DFT results

formula & space group & system & functional & deformation potential constant for holes [eV] \\
\hline
HgIn4P4S & R3m & - & strained cells' levels (r²SCAN, without spin-orbit coupling) & 2.1 \\
CsIr5S8 & C2/m & temperature: 600, bands: hse06, carriers: holes, doping: 19 & strained cells' levels (r²SCAN, without spin-orbit coupling) & 1.1 \\
CdSb2 & I4_122 & temperature: 600, bands: hse06, carriers: holes, doping: 19 & strained cells' levels (r²SCAN, without spin-orbit coupling) & 1.0 \\
CuInMgTe3 & Cm & - & strained cells' levels (r²SCAN, without spin-orbit coupling) & 2.3 \\
ordered HgAs0.75P1.25 & P1 & - & strained cells' levels (r²SCAN, without spin-orbit coupling) & 0.6 \\
ordered Sn0.5Ge0.5Te & Cm & temperature: 900, bands: hse06, carriers: holes, doping: 19 & strained cells' levels (r²SCAN, without spin-orbit coupling) & 3.0 \\
Cu2SiO3 & Cmc21 & - & strained cells' levels (r²SCAN, without spin-orbit coupling) & 1.5 \\
AuAsTe & C2/c & temperature: 600, bands: hse06, carriers: holes, doping: 19 & strained cells' levels (r²SCAN, without spin-orbit coupling) & 1.9 \\
ordered Ba0.2Ca0.8Se & R-3m & temperature: 300, bands: hse06, carriers: holes, doping: 19 & strained cells' levels (r²SCAN, without spin-orbit coupling) & 2.4 \\
ordered SnAs0.25P0.75 & R-3 & temperature: 600, bands: hse06, carriers: holes, doping: 19 & strained cells' levels (r²SCAN, without spin-orbit coupling) & 2.1 \\
half-Heusler BiPdSc & F-43m & temperature: 300, bands: hse06, carriers: holes, doping: 19 & strained cells' levels (r²SCAN, without spin-orbit coupling) & 1.3 \\
BaBeSe4Si & Ama2 & temperature: 300, bands: hse06, carriers: holes, doping: 19 & strained cells' levels (r²SCAN, without spin-orbit coupling) & 1.5 \\